Calculated properties

Crystal & Space group & Functional & Remark & Average electron effective mass [mₑ] \\
\hline
potassium tellurate (K2TeO4) & No. 121 & SCAN+rVV10 & - & 0.76 \\
Be2ZnCd3Te6 & No. 1 & HSE06 & - & 0.14 \\
AcAgOS & No. 129 & PBEsol & - & 0.22 \\
ordered AlAs0.25P0.75 & No. 156 & PBEsol & - & 0.33 \\
YIn2GaN4 & No. 111 & r2SCAN & - & 0.17 \\
CdHgZn5S7 & R3m & r2SCAN & - & 0.18 \\
Ba2BiNbO6 & C2/m & HLE17 & doubtful & 0.67 \\
HfZr2PtS8 & C2/m & r2SCAN & doubtful & 0.44 \\
KLiCdO2 & No. 12 & vdW-DF-C09 & - & 0.37 \\
LaAlTa2O8 & Imm2 & r2SCAN+D3(BJ) & - & 1.26 \\
KGaTe2 & No. 140 & HISS & - & 0.29 \\
BaSrLa4Mg2O10 & No. 97 & r2SCAN & - & 0.92 \\
Ba2Ga2O5 & C2/m & PBEsol & - & 0.34 \\
Sr2AlBiO6 & I4/m & PBEsol & - & 0.37 \\
SrCaGaSbO6 & No. 82 & r2SCAN+D3(BJ) & - & 0.34 \\
HgZn2Se3 & No. 44 & MGGAC & - & 0.14 \\
LaYO2BrI & No. 44 & rVV10 & - & 0.69 \\
KIrSe2 & No. 166 & r2SCAN & - & 0.34 \\
ordered Rb1.5K0.5O & No. 115 & r2SCAN & - & 0.37 \\
AgAu2TeSe3I & No. 8 & PBEsol & - & 0.16 \\
RbKTe & No. 129 & r2SCAN & - & 0.28 \\
LiHgBr3 & No. 12 & r2SCAN+D3(BJ) & - & 0.41 \\
Mg2GeZn2O5 & No. 160 & HSEsol+SOC & - & 0.75 \\
CsNaZnO2 & C2/c & PBEsol & - & 0.31 \\
La2C2N4ClF & No. 6 & PBEsol & doubtful: two programs disagree under PBEsol & 2.48 \\
HfSi2GeO8 & Cmm2 & r2SCAN & - & 0.48 \\
Na2CuGaF6 & No. 12 & TASK & - & 0.85 \\
Pb3ZnS4 & No. 38 & r2SCAN & - & 0.20 \\
Al6P4AsSb & P3m1 & TASK & - & 0.37 \\
Rb3Sc2AlSb3H3 & No. 146 & r2SCAN+D3(BJ)-ATM & doubtful & 1.21 \\
CaSrSi & No. 216 & r2SCAN & - & 0.53 \\
MgGeSe2 & No. 186 & LDA & - & 0.32 \\